DFT results

We ran r2SCAN on a Zn atom (bonded to 4 O; 2.45 Å from the defect) at an O vacancy holding two H (charge +2; as one H on metal and a hydroxyl; the missing O was bonded to 3 In and 1 Zn; nearest metals Zn at 2.1 Å, In at 2.1 Å, In at 2.2 Å, In at 2.7 Å and Zn at 2.8 Å) in amorphous oxide of In and Zn in the atomic ratio 1:3 (remark: not checked against measurements; a learned potential made the glass; without the cell's charged background, about 0.2 eV higher per unit of positive charge; with the core hole its sign may differ) and found that its ΔE_B(Zn 1s, initial state) with respect to the pristine-film Zn average is -0.07 eV and its initial-state Zn 1s core-level binding energy shift relative to the same atom in the defect-free structure is 0.17 eV.
We ran r2SCAN on a Zn atom (bonded to 4 O; 3.66 Å from the defect) (the higher in shift of 2 such) at interstitial H (charge -1; as H on metal; nearest metals Ga at 1.6 Å, Ga at 2.1 Å, Zn at 3.3 Å, In at 3.3 Å and Ga at 3.3 Å) in amorphous InGaZnO4 (remark: not checked against measurements; a learned potential made the glass; usually not the lowest form at this charge; without the cell's charged background, about 0.2 eV higher per unit of positive charge; with the core hole its sign may differ) and found that its ΔE_B(Zn 1s, initial state) with respect to the pristine-film Zn average is -0.09 eV and its initial-state Zn 1s core-level binding energy shift relative to the same atom in the defect-free structure is 0.19 eV.
When a Zn atom (bonded to 4 O; 3.90 Å from the defect) at an O vacancy holding two H (charge 0; as two H on metals; the missing O was bonded to 2 Ga and 1 Zn; nearest metals Zn at 1.9 Å, Ga at 1.9 Å, Ga at 2.1 Å, Ga at 3.0 Å and Ga at 3.1 Å) in In-Ga-Zn oxide (amorphous, 1:1:4 metal atomic ratio) is calculated with r2SCAN (remark: not checked against measurements; a learned potential made the glass; includes a lasting rearrangement of the glass; with the core hole its sign may differ), the ΔE_B(Zn 1s, initial state) with respect to the pristine-film Zn average is 0.17 eV and the initial-state Zn 1s core-level binding energy shift relative to the same atom in the defect-free structure is 0.13 eV.
When a Zn atom (bonded to 4 O; 2.56 Å from the defect) at interstitial H (charge -1; as a hydroxyl; nearest metals Ga at 2.3 Å, Ga at 2.4 Å, Zn at 2.6 Å, Zn at 2.6 Å and Zn at 2.6 Å) in In-Ga-Zn oxide (amorphous, 2:1:1 metal atomic ratio) is calculated with r2SCAN (remark: not checked against measurements; a learned potential made the glass; it may ionize in a larger cell; metals trap two of the electrons, and in HSE06 such forms are almost never as stable as charge +1; without the cell's charged background, about 0.2 eV higher per unit of positive charge; with the core hole its sign may differ), the ΔE_B(Zn 1s, initial state) with respect to the pristine-film Zn average is 0.69 eV and the initial-state Zn 1s core-level binding energy shift relative to the same atom in the defect-free structure is 0.53 eV.
When a Zn atom (bonded to 4 O; to 5 O without the defect; 3.83 Å from the defect) at an O vacancy holding one H (charge +1; as H on metal; the missing O was bonded to 1 In and 4 Zn; nearest metals Zn at 1.8 Å, Zn at 2.2 Å, In at 2.2 Å, Zn at 2.6 Å and Zn at 2.7 Å) in amorphous oxide of In and Zn in the atomic ratio 1:5 is calculated with r2SCAN (remark: not checked against measurements; a learned potential made the glass; without the cell's charged background, about 0.2 eV higher per unit of positive charge; with the core hole its sign may differ), the ΔE_B(Zn 1s, initial state) with respect to the pristine-film Zn average is 0.00 eV and the initial-state Zn 1s core-level binding energy shift relative to the same atom in the defect-free structure is 0.21 eV.
We ran r2SCAN on a Zn atom (bonded to 4 O; 3.62 Å from the defect) at an O vacancy holding two H (charge +2; as one H on metal and a hydroxyl; the missing O was bonded to 1 In, 1 Ga and 1 Zn; nearest metals Zn at 1.7 Å, Ga at 2.0 Å, In at 2.8 Å, Zn at 3.3 Å and Zn at 3.3 Å) in amorphous In-Ga-Zn oxide (In:Ga:Zn = 5:1:6) (remark: not checked against measurements; a learned potential made the glass; without the cell's charged background, about 0.2 eV higher per unit of positive charge; with the core hole its sign may differ) and found that its ΔE_B(Zn 1s, initial state) with respect to the pristine-film Zn average is 0.22 eV and its initial-state Zn 1s core-level binding energy shift relative to the same atom in the defect-free structure is 0.08 eV.
We ran r2SCAN on a Zn atom (bonded to 4 O; 3.77 Å from the defect) at an O vacancy (charge 0; the missing O was bonded to 3 Ga; nearest metals Ga at 1.4 Å, Ga at 1.7 Å, Ga at 2.1 Å, Ga at 3.5 Å and Ga at 3.5 Å) in amorphous In-Ga-Zn oxide (In:Ga:Zn = 1:3:2) (remark: not checked against measurements; a learned potential made the glass; with the core hole its sign may differ) and found that its ΔE_B(Zn 1s, initial state) with respect to the pristine-film Zn average is -0.01 eV and its initial-state Zn 1s core-level binding energy shift relative to the same atom in the defect-free structure is 0.03 eV.
When a Zn atom (bonded to 4 O; to 5 O without the defect; 2.37 Å from the defect) at an O vacancy (charge 0; the missing O was bonded to 1 In, 1 Ga and 1 Zn; nearest metals Ga at 1.4 Å, In at 1.8 Å, Zn at 2.4 Å, Zn at 3.2 Å and Zn at 3.3 Å) in In-Ga-Zn oxide (amorphous, 1:1:2 metal atomic ratio) is calculated with r2SCAN (remark: not checked against measurements; a learned potential made the glass; with the core hole its sign may differ), the ΔE_B(Zn 1s, initial state) with respect to the pristine-film Zn average is 0.26 eV and the initial-state Zn 1s core-level binding energy shift relative to the same atom in the defect-free structure is 0.39 eV.